Simulation summary

Compound & Space group & Case & Functional & Remark & Result \\
\hline
amorphous indium gallium zinc oxide with an atomic ratio of In:Ga:Zn = 2:1:1 & - & H atom (neighbours Zn at 1.68 Å (which has 4 O), Ga at 1.73 Å (3 O), In at 2.30 Å (5 O); nearest O at 2.40 and 2.41 Å) at an O vacancy holding one H (charge -1; as H on metal; the missing O was bonded to 1 In, 1 Ga and 1 Zn; nearest metals Ga at 1.5 Å, In at 1.9 Å, Zn at 2.4 Å, Ga at 3.4 Å and Ga at 3.6 Å) & HSE06 on r²SCAN geometries & such values missed their lab check, which had only other elements; a learned potential made the glass; it may ionize in a larger cell; metals trap two of the electrons, and in HSE06 such forms are almost never as stable as charge +1 & ²H NMR quadrupolar coupling parameter C_Q 0.072 MHz; quadrupolar asymmetry parameter η_Q 0.34 \\
non-crystalline Ga-Zn oxide of metal composition Ga:Zn = 2:1 & - & O atom (bonded to 3 Zn; to 1 Ga and 3 Zn without the defect; 2.87 Å from the defect) at an O vacancy with one H 3.0 Å away (charge -1; as H on metal; the missing O was bonded to 2 Ga and 2 Zn; the metals nearest to the vacant site are Ga at 1.1 Å, Ga at 1.7 Å, Zn at 2.5 Å, Ga at 3.2 Å and Zn at 3.4 Å) & r2SCAN & not checked against measurements; a learned potential made the glass; metals trap two of the electrons; includes a lasting rearrangement of the glass; without the cell's charged background, about 0.2 eV higher per unit of positive charge; with the core hole its sign may differ & initial-state O 1s core-level shift (CLS) from the mean O binding energy in the defect-free film -1.18 eV; initial-state O 1s core-level shift (CLS) from the same atom's binding energy in the pristine structure -0.56 eV \\
reaction Ru(CH2CHCHCH2)(CO)3(g) + 0.6136 chd(g) → Ru(s) + 21/22 C6H6(g) + 19/22 CH2CHCHCH2(g) + 3/2 CO2(g) & - & chd: 1,3-cyclohexadiene & r²SCAN+rVV10//rev-vdW-DF2 & this method missed its lab check, putting depositions too far uphill & electronic energy of reaction -1.03 eV; reaction Gibbs energy at 200 °C with all gaseous species at partial pressures of 1 bar -2.01 eV; reaction Gibbs energy at 300 °C with all gaseous species at partial pressures of 1 bar -2.20 eV; reaction Gibbs energy at 400 °C with all gaseous species at partial pressures of 1 bar -2.40 eV \\
HCl-adsorbed α-quartz SiO2(0001) (7.0 molecules/nm², initially bare with Si–O–Si termination) & - & 1.44 nm² surface cell & r²SCAN+rVV10 & a rebuilt layer, which a real surface needn't reach & number of back bonds broken in the simulation cell 20 \\
rutile SnO2 & P42/mnm & Mn on Sn's site, charge +1, spin 2, about C2v symmetry, nucleus: Sn with 6 O at 2.05 to 2.11 Å, 3.59 Å from the atom with the most spin, mean of 2 alike & HSE06 & - & site spin magnetisation (Voronoi-cell integration) 0.002 electrons; atomic s spin population ρ_s (PAW sphere) 0.001 electrons; PAW-sphere p spin population of the atom 0.001 electrons \\
InAlP2 & P-4m2, no. 115 & iridium-for-indium substitution (Ir_{In}), growth conditions chosen to minimise the dopant's formation energy, chemical potentials of -1.21 eV (Ir) and -0.12 eV (In) referenced to the elements & r²SCAN with HSE06 band edges & not checked against measurements & E_f(q = +2, E_F = E_VBM) 1.89 eV; E_f(q = +1, E_F = E_VBM) 2.19 eV; E_f(q = 0, E_F = E_VBM) 3.01 eV; E_f(q = -1, E_F = E_VBM) 4.40 eV; E_f(q = -2, E_F = E_VBM) 6.40 eV; defect formation energy at mid-gap 3.01 eV \\
the reaction SiH4* → SiH3* + H* on Si-terminated tetragonal MoSi2(112) precovered with 6.5 Br per nm² & - & 1.24 nm² cell & optB88-vdW//rev-vdW-DF2 & the same calculation in rev-vdW-DF2 missed its lab check on clean surfaces' barriers; the surface itself rearranges; the layer rearranges into a higher form than its reference, and a lower one may exist; the layer has a lower arrangement that the search missed & transition-state energy relative to the separately adsorbed products 0.61 eV \\
reaction ZrCp2Cl* + Al(CH3)3Cl* → Zr(CH3)Cp2Cl* + Al(CH3)2Cl* on Al-terminated D023-ZrAl3(110) & - & - & rev-vdW-DF2 & this method puts whole depositions too far uphill & reaction energy for separately adsorbed reactants and products -0.05 eV \\
Ga7AlAs8 & F-43m, no. 216 & cadmium-for-gallium substitution (Cd_{Ga}), ordered-alloy host, Wyckoff position 24g, coordinated by 4 As atoms (mean bond length 2.46 Å) & DD-RSH-CAM & - & minimum Cd–As interatomic distance in charge state -1 2.57 Å; off-centre displacement of the Cd atom at charge -1 0.03 Å \\
bare α-Al2O3(0001) & - & ordered monolayer of the phosphonic acid C7H9O3P (R-PO(OH)2 → RPO3H* + H*, R = benzyl, H* on a surface anion), 3.41 molecules per nm², 2 per cell & rev-vdW-DF2 & not checked against measurements; protons moved, so the layer isn't quite the equation's product; includes a rearrangement of the surface & reaction energy per molecule relative to the uncoated surface and gas-phase molecules (negative = favorable) -4.01 eV; area-normalized reaction energy with respect to the uncoated substrate and the vapor (negative values favorable) -13.7 eV/nm² \\
gas-phase formation of In(CH3)2(PH2) and CH4 from In(CH3)3 and PH3 by protonolysis & - & - & transition-state theory with Eckart tunneling on ωB97M-V//ωB97X-D3(BJ) & this method missed its lab check on rates & log10(k_∞/cm³ molecule⁻¹ s⁻¹) at 100 °C -30.0; log10(k_∞/cm³ molecule⁻¹ s⁻¹) at 200 °C -26.7; log10(k_∞/cm³ molecule⁻¹ s⁻¹) at 300 °C -24.4; log10(k_∞/cm³ molecule⁻¹ s⁻¹) at 400 °C -22.8 \\
a 4-atom Nb cluster on Pt(111) & - & unreacted with the surface & PBEsol & the same calculation in r2SCAN+rVV10 missed its lab check & flat-lying to heaped or upright conversion energy 1.27 eV \\
TaAl3 & I4/mmm, no. 139 & D0₂₂, shear (001)/[010], all other stress components relaxed & r2SCAN & past the first instability in r2SCAN & strain energy at 24.5% shear strain 270.9 meV/atom; strain energy at 28% shear strain 332.8 meV/atom; strain energy at 30% shear strain 368.7 meV/atom; strain energy at 31.5% shear strain 394.1 meV/atom; strain energy at 33.2% shear strain 422.1 meV/atom \\
freestanding Hf0.5Zr0.5O2 membrane with (211) faces and 5 cation layers, derived from the antipolar orthorhombic Pbca polymorph & - & 10.0 x 5.2 x 5.1 Å reference cell for hkl, interleaved Hf and Zr planes, top and bottom surfaces each with 4 H2O adsorbed per 90 Å² cell & LDA on r²SCAN+rVV10 geometries & not checked against measurements; sensitive to the arrangement of H & magnitude of the vacuum-level offset between the two faces 0.40 eV \\
amorphous WO3 & - & reaction W-O + HBr → W-Br + H-O of one molecule with one W-O bond, at one 2.02 Å bond picked for a low transition state, with the attacked W bonded to 5 O, and the leaving O to 2 W at an angle of 145° to the bond & r²SCAN+rVV10 & a learned potential made the glass; other bonds change too; its cells are open ones, with large voids; the molecule splits at another bond first; the attacked bond doesn't fully break & ΔZPE of reaction (vs. free molecule + bare glass) 0.15 eV \\
Ti5Si3 & P6_3/mcm, no. 193 & nitrogen interstitial defect (N_{i}), energetically preferred site, N with 6 neighboring Ti & r2SCAN & rough, from a coarse k-mesh & defect relaxation volume -1.8 Å³ \\